DFT results

When CoO (Fm-3m) is measured, the formation enthalpy is -239.3 kJ/mol (cubic, 298 K). Within optB88-vdW, rocksalt cobalt(II) oxide is found to have a formation energy from the elements of -0.83 eV per atom.
Experiment gives Al2O3(H2O) (phase not stated) a formation enthalpy of -471 kcal/mol (298 K). Within r2SCAN, aluminum oxyhydroxide (AlO(OH)) in Pmn2₁, #31 is found to have a formation energy from the elements of -2.47 eV per atom.